gas-phase reaction SnCl3(acac) → SnCl2(acac) + Cl, acac: acetylacetonato / PBE0-D3(BJ) / bond dissociation enthalpy (BDE) at 298 K: 336.5 kJ/mol / entropy of reaction at 298 K and 1 bar: 143 J/(mol K)
bare α-Al2O3(0001), surface Al atom (bonded to 3 O, and to Br of the adsorbate; 0.4 Å above the adsorbate-free surface's top heavy atom; one of 3 alike) beside reacted SiBr4 (split into Br3Si (on Al and O) and Br (on Al)), coverage 0.73 per nm² / PBEsol ΔSCF on r²SCAN+rVV10 geometries (remark: its lab check passed, but had no case like this; other products may be lower) / binding energy offset of the aluminum 2p3/2 photoemission peak from the substrate's own peak: 0.57 eV
the gas-phase reaction Fe(nacnac)2 → Fe(nacnac) + nacnac, nacnac: N,N'-dimethyl-2,4-pentanediiminato / a collision-limit estimate on ωB97M(2)//PBE0-D3(BJ) (remark: not checked against measurements; a ground state's spin is unsure) / upper limit of log10 k∞ (k∞ in s⁻¹) at 200 °C: -27.1 / upper limit of log10 k∞ (k∞ in s⁻¹) at 300 °C: -18.7 / upper limit of log10 k∞ (k∞ in s⁻¹) at 400 °C: -12.7
elemental silicon-I, titanium at a substitutional site, charge -1, spin 1/2, about D2d symmetry, nucleus: Si with 4 Si at 2.34 to 2.36 Å, 3.87 Å from the atom with the most spin, mean of 4 alike / PBEsol on HSE06 geometries (remark: sensitive to the k-mesh; the isotropic part lacks core polarization) / Fermi-contact hyperfine coupling a for silicon-29: 0.11 MHz / ²⁹Si anisotropic hyperfine parameter b (with A∥ = a + 2b): -0.07 MHz